We ran DFT-HSE06 on interstitial O at the C49-TiSi<sub>2</sub>(021)/Si(110) interface (at a coverage of 1.19 × 10¹⁴ atoms cm⁻²) (remark: another sort of site lies lower; an idealized interface; the same calculation in r2SCAN failed its lab check) and found that its shift of the electron barrier (doped less clean) is -0.04 eV.

We ran DFT-r2SCAN on N substituting for Si at the Ti<sub>5</sub>Si<sub>3</sub>(0001)/Si(111) interface (at a coverage of 1.95 × 10¹⁴ atoms cm⁻²) (remark: another sort of site lies lower; a lone dopant may differ; an idealized interface; this method failed its lab check) and found that its shift of the electron barrier (doped less clean) is -0.08 eV.